According to HSE06, C7H6N2S2 (P21/c) has a calculated minimum direct band gap of 3.57 eV and a calculated electronic band gap E_g with SOC included of 3.50 eV. At the HSE06 level, AuGeF6 (P-1) shows a calculated minimum direct band gap of 3.22 eV and a calculated electronic band gap E_g with SOC included of 3.03 eV. At the r2SCAN+rVV10 level, Tl₂LaPrS₄ (P2/m) (remark: 4f levels left out) shows a calculated minimum direct band gap of 2.07 eV, a calculated electronic band gap E_g with SOC included of 1.93 eV and a calculated direct band gap with SOC of 2.09 eV. According to HSE06, Al₂P₄S₁₃ (P1̄) has a calculated minimum direct band gap of 3.42 eV and a calculated electronic band gap E_g with SOC included of 3.40 eV.